{"formula": "WAu", "sg": "Pm-3m", "xc": "LDA", "remark": "without LO-TO splitting", "highest phonon wavenumber at q = 0 (without LO–TO splitting) [cm^-1]": 99}
{"formula": "CoRu2Fe", "sg": "P4/mmm", "xc": "PET-OMat-S (machine-learned potential)", "remark": "without LO-TO splitting", "highest phonon wavenumber at q = 0 (without LO–TO splitting) [cm^-1]": 263}
{"formula": "Y3Ni2ZnAl3", "sg": "P-62m", "xc": "SevenNet-0 (machine-learned potential)", "remark": "without LO-TO splitting", "highest phonon wavenumber at q = 0 (without LO–TO splitting) [cm^-1]": 255}
{"formula": "Mg2HgZn2Te5", "sg": "R3m", "xc": "MACE-MPA-0 (machine-learned potential)", "remark": "without LO-TO splitting", "highest phonon wavenumber at q = 0 (without LO–TO splitting) [cm^-1]": 259}
{"formula": "ScB4N5", "sg": "Imm2", "xc": "PET-MAD-S 1.6 (machine-learned potential)", "remark": "without LO-TO splitting", "highest phonon wavenumber at q = 0 (without LO–TO splitting) [cm^-1]": 1160}
{"formula": "MgAl2GeO6", "sg": "R3", "xc": "SevenNet-l3i5 (machine-learned potential)", "remark": "without LO-TO splitting", "highest phonon wavenumber at q = 0 (without LO–TO splitting) [cm^-1]": 704}
{"formula": "Hf6Al2O", "sg": "P-3m1", "xc": "MACE-MPA-0 (machine-learned potential)", "remark": "without LO-TO splitting", "highest phonon wavenumber at q = 0 (without LO–TO splitting) [cm^-1]": 379}
{"formula": "monoclinic cadmium metasilicate", "case": "+2% [010] uniaxial strain, lateral dimensions fixed", "xc": "r²SCAN", "remark": "without LO-TO splitting", "highest phonon wavenumber at q = 0 (without LO–TO splitting) [cm^-1]": 1099}
{"formula": "Rb2LiCdF6", "sg": "Fm-3m", "xc": "PET-MAD-S 1.6 (machine-learned potential)", "remark": "without LO-TO splitting", "highest phonon wavenumber at q = 0 (without LO–TO splitting) [cm^-1]": 418}
{"formula": "C3H6N6O5", "sg": "P21/c", "case": "under an applied pressure of 6 GPa", "xc": "rVV10", "remark": "without LO-TO splitting", "highest phonon wavenumber at q = 0 (without LO–TO splitting) [cm^-1]": 3478}
{"formula": "MoNi3", "sg": "Pm-3n", "xc": "EAM (force field)", "remark": "without LO-TO splitting", "highest phonon wavenumber at q = 0 (without LO–TO splitting) [cm^-1]": 349}
{"formula": "FeSn2C6P6", "sg": "P-31m", "xc": "r²SCAN+rVV10", "remark": "without LO-TO splitting", "highest phonon wavenumber at q = 0 (without LO–TO splitting) [cm^-1]": 1282}
{"formula": "Li3AuZn", "sg": "C2/c", "xc": "PET-OMat-S (machine-learned potential)", "remark": "without LO-TO splitting", "highest phonon wavenumber at q = 0 (without LO–TO splitting) [cm^-1]": 414}
{"formula": "PbSn2Se3", "sg": "P-3m1", "xc": "GGA-PBEsol", "remark": "without LO-TO splitting", "highest phonon wavenumber at q = 0 (without LO–TO splitting) [cm^-1]": 157}
{"formula": "Ni4CrSe8", "sg": "F-43m", "xc": "PET-OMat-S (machine-learned potential)", "remark": "not the ground state; without LO-TO splitting", "highest phonon wavenumber at q = 0 (without LO–TO splitting) [cm^-1]": 265}
{"formula": "BaCa2Sn4", "sg": "Immm", "xc": "MACE-MPA-0 (machine-learned potential)", "remark": "without LO-TO splitting", "highest phonon wavenumber at q = 0 (without LO–TO splitting) [cm^-1]": 154}